{"formula": "Pt/Rh(111) under +2% strain", "xc": "VASP (RPBE)", "normalized first moment of the d-projected DOS [eV]": -2.25, "lowest exchange energy Eex with the second layer [eV]": 0.29, "OH adsorption energy relative to the scaling line [eV]": 0.10, "oxygen reduction overpotential [V]": 0.552, "overpotential for H₂ evolution [V]": 0.03}
{"formula": "Ir(111)-supported Pd3Rh with an applied strain of +1.4% at 50 °C", "xc": "VASP (RPBE)", "normalized first moment of the d-projected DOS [eV]": -2.01, "lowest exchange energy Eex with the second layer [eV]": 0.09, "energy of CO adsorption [eV]": -1.66, "M–CO stretching frequency of atop CO [cm⁻¹]": 479, "C–O stretching frequency of atop CO [cm⁻¹]": 2027}
{"formula": "Pd3Au/Pd(111) at +0.7% strain, 60 °C", "xc": "VASP (RPBE)", "normalized first moment of the d-projected DOS [eV]": -1.48, "lowest exchange energy Eex with the second layer [eV]": 0.36, "energy of CO adsorption [eV]": -1.62, "CO coverage θ [ML]": 0.50}
{"formula": "Pt/Pd(111) under −1% strain", "xc": "VASP (RPBE)", "normalized first moment of the d-projected DOS [eV]": -1.93, "lowest exchange energy Eex with the second layer [eV]": 0.02, "OH adsorption energy relative to the scaling line [eV]": 0.31, "oxygen reduction overpotential [V]": 0.550, "overpotential for H₂ evolution [V]": 0.21}
{"formula": "Ir(111)-supported Pt3Pd with an applied strain of +0.8% at 50 °C", "xc": "VASP (RPBE)", "normalized first moment of the d-projected DOS [eV]": -2.31, "lowest exchange energy Eex with the second layer [eV]": 0.46, "M–CO stretching frequency of atop CO [cm⁻¹]": 481, "temperature for thermal desorption [K]": 338, "CO coverage θ [ML]": 0.38}
{"formula": "Pd3Cu/Pd(111) (ε = +2%)", "xc": "Our DFT code (PBE)", "normalized first moment of the d-projected DOS [eV]": -1.70, "lowest exchange energy Eex with the second layer [eV]": -0.18, "OH adsorption energy relative to the scaling line [eV]": -0.15, "oxygen reduction overpotential [V]": 1.35}
{"formula": "Rh/Ru(0001) at 250 °C with an interlayer of Co and −1.5% strain on the slab", "xc": "VASP (RPBE)", "normalized first moment of the d-projected DOS [eV]": -1.55, "lowest exchange energy Eex with the second layer [eV]": 0.24, "energy of CO adsorption [eV]": -1.36, "C–O stretching frequency of atop CO [cm⁻¹]": 2038}
{"formula": "Rh/Ru(0001) at 190 °C with an interlayer of Ir and −0.2% strain on the slab", "xc": "VASP (RPBE)", "normalized first moment of the d-projected DOS [eV]": -1.72, "lowest exchange energy Eex with the second layer [eV]": 0.09, "energy of CO adsorption [eV]": -1.70, "C–O stretching frequency of atop CO [cm⁻¹]": 2042}
{"formula": "Au/Ag(111) under −1% strain", "xc": "Our DFT code (PBE)", "normalized first moment of the d-projected DOS [eV]": -3.57, "lowest exchange energy Eex with the second layer [eV]": -0.05, "OH adsorption energy relative to the scaling line [eV]": 0.09, "oxygen reduction overpotential [V]": 0.778}
{"formula": "Rh on Ru(0001)", "xc": "VASP (RPBE)", "normalized first moment of the d-projected DOS [eV]": -1.90, "lowest exchange energy Eex with the second layer [eV]": 0.35, "OH adsorption energy relative to the scaling line [eV]": 0.01, "oxygen reduction overpotential [V]": 1.16, "overpotential for H₂ evolution [V]": 0.10}
{"formula": "Rh/Ir(111) at +1.5% strain, 120 °C", "xc": "VASP (RPBE)", "normalized first moment of the d-projected DOS [eV]": -1.73, "lowest exchange energy Eex with the second layer [eV]": 0.00, "energy of CO adsorption [eV]": -1.59, "C–O stretching frequency of atop CO [cm⁻¹]": 2032}
{"formula": "Pt(111)", "xc": "Our DFT code (PBE)", "normalized first moment of the d-projected DOS [eV]": -2.25, "lowest exchange energy Eex with the second layer [eV]": 0.00, "OH adsorption energy relative to the scaling line [eV]": 0.33, "oxygen reduction overpotential [V]": 0.735}